DFT results

At the r²SCAN level, Hf3Ru3Ge2Si (#189) shows an absorption cross section per unit volume of a small sphere in water from 400 to 700 nm of 10 μm²/μm³ and an absorption cross section per unit volume of a small sphere in water from 700 to 1350 nm of 4.9 μm²/μm³.
According to r²SCAN, LiTl2Pu3O12 (R-3m) has a NN Pu–O separation of 1.79 Å, a NN Li–O separation of 2.05 Å and a NN Tl–O separation of 3.08 Å.
According to HSE, YCrTiO6 (#9) has a computed band-gap energy of 2.3 eV.
At the r²SCAN level, SrCaPdCu (#38) shows an occupation n_4d per Pd atom of 9.7, a centre of gravity of the occupied Pd 4d states with respect to the Fermi energy of -2.86 eV, an occupation n_3d per Cu atom of 9.9 and a centre of gravity of the occupied Cu 3d states with respect to the Fermi energy of -2.83 eV.